When the reaction O-H* + HfCp(OMe)3 → O-Hf(C5H5)(OMe)2* + MeOH (HfCp(OMe)3 = (cyclopentadienyl)trimethoxohafnium) at a full inhibitor layer of acetic acid (bound by AcOH + OH* → C2H3O2* + H2O; 6.7 per nm²), less one molecule per cell, on amorphous HfO2 with 6.7 OH per nm² (1.19 nm² cell) is calculated with rev-vdW-DF2//r2SCAN+rVV10 (remark: not checked against measurements; a spectator ligand has slipped on or left its metal; one patch of a glass that a learned potential made; other bonds change too), the energy of the adsorbed products relative to the separated reactants is -0.09 eV.

When the reaction [C4H11O3Si]* + Mo(CO)6 → [C4H11O3Si]Mo(CO)5* + CO at a full inhibitor layer of butyltrihydroxysilane (bound by Si(nBu)(OH)3 → SiC4H11O3* + ½ H2; 5.6 per nm²), less one molecule per cell, on bare TiN(100) (1.78 nm² cell) is calculated with rev-vdW-DF2//r2SCAN+rVV10 (remark: not checked against measurements; a higher saddle may lie on the way; a structure isn't fully relaxed; from a constrained structure, not a true saddle), the TS energy relative to separated reactants is 2.68 eV.

We ran transition-state theory on ωB97M-V//r2SCAN+rVV10 on the reaction O-H* + Ru(EtCp)2 → O-Ru(EtCp)* + EtCpH (Ru(EtCp)2 = bis(ethylcyclopentadienyl)ruthenium) at a full inhibitor layer of (dimethylamino)dimethyl(octyl)silane (bound by SiMe2(nOct)(NMe2) + H* → SiC10H23* + C2H7N; 2.8 per nm²) on OH-terminated amorphous SiO$_{2}$ (4.1 OH nm⁻²) (A = 1.45 nm², P = 10 Pa) (remark: not checked against measurements; from a constrained structure, not a true saddle; one patch of a glass that a learned potential made; the slab has a lower form; with estimated vibrations) and found that its lg(k/s⁻¹) for the reaction starting from the adsorbed state, 250 °C is -63.6.

We ran optB88-vdW//r2SCAN+rVV10 on the reaction SiH(NMe2)3 → Si(NMe2)3* + H* (SiH(NMe2)3 = tris(dimethylamino)silane) at a full inhibitor layer of aniline (bound by aniline → C6H6N* + ½ H2; 2.7 per nm²) on bare W(110) (1.48 nm² cell) (remark: not checked against measurements) and found that its TS energy relative to separated reactants is 0.81 eV, its surface reaction barrier starting from the adsorbed state is 1.81 eV and its energy of the adsorbed products relative to the separated reactants is -0.94 eV.

When the reaction [C8H18O3P]H* + Hf(NMe2)4 → [C8H18O3P]Hf(NMe2)3* + HNMe2 (Hf(NMe2)4 = tetrakis(dimethylamido)hafnium) at a full inhibitor layer of octylphosphonic acid (bound by OctPO3H2 → PC8H18O3* + ½ H2; 5.7 per nm²) on Ru (0001), bare (A = 1.57 nm², P = 10 Pa) is calculated with transition-state theory on optB88-vdW//r2SCAN+rVV10 (remark: not checked against measurements; a lower path may exist; an inhibitor lifts off the surface, over an unknown barrier; from a constrained structure, not a true saddle; the final products' energy is unknown; with estimated vibrations), the log₁₀ of the net reaction rate per surface site (s⁻¹) at 150 °C, side reactions ignored is -116.0, the log₁₀ of the net reaction rate per surface site (s⁻¹) at 250 °C, side reactions ignored is -95.1 and the log₁₀ of the net reaction rate per surface site (s⁻¹) at 350 °C, side reactions ignored is -80.9.